Calculated properties

DFT (r2SCAN) run on NiAs-type NbS (10-10) finished: r²SCAN ΔE_ads(H) = -0.42 eV
hybrid DFT (HSE06) run on cubic TiSrO₃ finished: calculated band gap = 3.39 eV [experiment: band gap = 3.1 eV (perovskite, indirect)]